| Formula | Space group | Case | Functional | Percentage ratio of third-order to harmonic forces under classical thermal sampling | Percentage contribution of four-phonon processes to the scattering of heat-carrying phonons | Wigner coherence term as a percentage of total κL |
|---|---|---|---|---|---|---|
| CeK3Se6Y2 | C2/m, #12 | T/K = 300 | r2SCAN+rVV10 | 20 | 10 | 7 |
| Cu2CdSiTe2Se2 | Fmm2 | at 600 K | r2SCAN+rVV10 | 30 | 26 | 10 |
| Ba2ZnTeO6 | Fm-3m | at 600 K | r²SCAN | 22 | 20 | 16 |
| ordered Ga0.5Al0.5Sb | R3m, #160 | T/K = 300 | r2SCAN+rVV10 | 17 | 19 | 0.00 |